Compound; Symmetry; System; Theory; Remark; Result
Th₂NiB₁₀ (100); Pbam, #55; terminated by B over Ni and, on the other side, terminated by B over B and ThB₂; r²SCAN; -; "surface energy γ̄ (mean of top and bottom surfaces) 2.52 J/m²; mean surface stress (fxx + fyy)/2 (tension positive) 1.6 N/m"
NiCoTe₄; P2/m, #10; -; r²SCAN+rVV10; -; "bulk interlayer spacing 5.40 Å; min. interlayer contact length 3.46 Å"
B1 lanthanum monoselenide; -; neutral La vacancy, under lanthanum-rich conditions; r²SCAN+rVV10; -; unrelaxed defect formation energy 2.27 eV
Al0.933Ru0.067As; F-43m; random alloy; r²SCAN; -; average volume per atom 23 Å^3/atom
ferroelectric orthorhombic hafnium oxide; -; complex formed by substitutional Zr on the Hf site and substitutional Sr on the Hf site; r²SCAN; -; "binding energy (energy released on pairing) for Sr_Hf[0] + Zr_Hf[0] → (Sr_Hf-Zr_Hf)[0] 0.04 eV; binding energy (energy released on pairing) for Sr_Hf[−2] + Zr_Hf[0] → (Sr_Hf-Zr_Hf)[−2] 0.00 eV"
LaMnN₂ (001); Pmmn, #59; terminated by N over La, from the bulk band edges; r²SCAN; -; conduction band minimum below the vacuum level 2.2 eV
LiClO₄·3H₂O (11-20); P6₃mc, #186; terminated by half a plane of H over half a plane of H and O, from the bulk band edges; HSE; -; conduction band minimum below the vacuum level 0.7 eV
α-alumina; R-3c, #167; complex formed by an O vacancy and substitutional Hf on the Al site; HSE; -; binding energy (energy released on pairing) for Hf_Al[−1] + V_O[−2] → (Hf_Al-V_O)[−3] 3.47 eV
GeS₂ (germanium disulfide); I-42d, #122; Ge on the S site, under the most favorable growth conditions for the defect; r²SCAN with HSE06 band edges; -; "formation energy E_f of the defect with charge +2 for a Fermi level at the top of the valence band -1.02 eV; formation energy E_f of the defect with charge +1 for a Fermi level at the top of the valence band 0.51 eV; formation energy E_f of the defect with charge 0 for a Fermi level at the top of the valence band 1.38 eV; formation energy E_f of the defect with charge -1 for a Fermi level at the top of the valence band 4.01 eV; formation energy E_f of the defect with charge -2 for a Fermi level at the top of the valence band 6.36 eV"
MnSnVF₆ (10-10); P-31c, #163; terminated by Mn (out of MnV) over half a plane of F, half a plane of F, V (out of MnV) and Sn₂F₄; r²SCAN+U; -; surface energy γ 0.3 J/m²
ilmenite-type lithium niobate; -; substitutional C on the O site; HSE; -; "(+4/+3) charge transition level above the VBM 3.51 eV; (+4/+3) charge transition level below the CBM 1.99 eV"
Ba₂Cu₂Cd₂S₅; C2/m, #12; Cu vacancy, under the most favorable growth conditions for the defect; r²SCAN with HSE06 band edges; further charges may be stable; ΔHf (EF = E_VBM + Eg/2) 0.04 eV